1. zinc-blende gallium monoarsenide (space group F4̄3m, #216), Si-Zn pair (Si_As–Zn_Ga): HSE06 (remark: shallow levels aren't counted) highest stable charge state 0 e, lowest stable q -2 e
2. Si2N2O (space group Cmc21), C on N's site next to O on N's site: HSE06 (remark: shallow levels aren't counted) highest stable charge state 1 e, lowest stable q -2 e